Computed values

compound, case, method, remark, nuclear quadrupole coupling constant e²qQ/h of ⁶³Cu [MHz]
monoclinic HfO2, "S replacing O paired with the Cu interstitial (S_O–Cu_i), charge +2, spin 1/2, on the O site with 3 Hf at a mean 2.08 Å, about C1 symmetry, nucleus: Cu with 3 O at 1.91 to 1.95 Å, 1 S at 2.25 Å and 2 Hf at 2.60 to 2.61 Å, part of the defect and with the most spin", r2SCAN on HSE06 geometries, not checked against measurements, 8.85
rutile SnO2, "Cu replacing Sn (Cu_Sn), charge 0, spin 3/2, about C2v symmetry, nucleus: Cu with 6 O at 1.92 to 2.08 Å, part of the defect and with the most spin", DD-PBE0 on HSE06 geometries, not checked against measurements; the ground state is unsure, -14.4
Ge, "substitutional Cu (Cu_Ge), at the measured lattice, charge -1, spin 1, about C3v symmetry, nucleus: Cu with 4 Ge at 2.31 to 2.35 Å, part of the defect and with the most spin", DD-PBE0 on HSE06 geometries, "not checked against measurements; the ground state is unsure; probably depends on the cell's size; sensitive to the k-mesh; rough, as it's sensitive to the k-mesh", 24.0